Sc23ReSe24S24 in P1
functional: DFT-r2SCAN
remark: the magnetic order is undecided
total magnetic moment per atom: 0.03 μ_B/atom

Bi2 La4 O9 in P1
functional: DFT-r2SCAN
elastic shear modulus: 24 GPa
tensile modulus: 63 GPa

In3 Te4 in R-3m, (0001) facet
functional: RPBE
energy of adsorption of CO (GGA-RPBE): -0.01 eV
energy of adsorption of COOH (GGA-RPBE): 0.71 eV
RPBE adsorption energy difference (CO minus COOH): -0.72 eV

La6 O12 W1 in R-3, (0001) facet
functional: r2SCAN+rVV10
E_vac − E_CBM (semilocal DFT): 2.22 eV
ionisation energy I at the semilocal level: 5.77 eV

Ag2 Ge1 S4 Sr1 in I-42m
functional: DFT-r2SCAN
mean atomic volume: 22.5 A^3/atom

larnite (C2S)
functional: DD-r2SCANH
DD-r²SCANH direct–fundamental gap difference Eg,dir − Eg: 0.00 eV

lanthanum orthovanadate (LaVO4) in P2_1/c
functional: DFT-r2SCAN
elastic shear modulus: 43 GPa
tensile modulus: 112 GPa

distrontium iridium tetroxide (Sr2IrO4) in I4/mmm
functional: DFT-r2SCAN
elastic shear modulus: 68 GPa
tensile modulus: 178 GPa

Ba1 Rh3 Sb2 in C2/m, (100) facet
functional: DFT-r2SCAN
surface energy: 0.84 J/m²

φ-AgIn2
functional: r2SCAN+rVV10
bulk modulus B: 67 GPa

Hf1 Rh1 Sn1 in P-62c, (11-22) facet
functional: RPBE
RPBE-calculated hydrogen adsorption energy ΔE_H*: -0.64 eV
energy of adsorption of CO (GGA-RPBE): -1.438 eV
ΔE(*H) − ΔE(*CO) (GGA-RPBE): 0.79 eV

HfGe2O6 in Pbcn, (110) surface
functional: DFT-r2SCAN
valence band maximum below the vacuum level: 7.92 eV

Fe3 Ni1 Si1 in P2_13
functional: DFT-r2SCAN
elastic shear modulus: 83 GPa
tensile modulus: 217 GPa

Ca3 La3 Pt4 in R-3
functional: r2SCAN+rVV10
αV/3 at 300 K (r2SCAN, full QHA): 12.9 ×10⁻⁶ K⁻¹
fraction of the positive contribution to thermal expansion canceled by modes with negative Grüneisen parameters at 300 K (r2SCAN): 0.00 %

Hf8 Ni1 Sb5 Zr2 in I422
functional: DFT-r2SCAN
bulk modulus B: 129 GPa

cadmium germanium nitride (CdGeN2) in Pna2_1
functional: r2SCAN+rVV10
elastic shear modulus: 75 GPa
tensile modulus: 195 GPa